At the r2SCAN+rVV10 level, the etch step (*Si)2(*SiH)Si(NH2) + HCl(g) → (*Si)2SiCl(NH2) + *SiH2 (HCl breaking the Si-Si dimer bond) on slab of Si(100)-(2×1) with one NH2 and one H bonded to every dimer, NH2 lining one side of the row and H the other (1.18 nm² cell) shows a Si-Cl distance at the transition state (a bond that the reaction forms) of 3.23 Å, a Si-H distance at the transition state (a bond that the reaction forms) of 1.75 Å, a chlorine–hydrogen separation in the transition state for the bond that breaks of 1.79 Å, a TS bond distance of the Si–Si bond cleaved in the reaction of 2.88 Å and a lower limit for the imaginary reaction-coordinate frequency of the activated complex of 706 1/cm.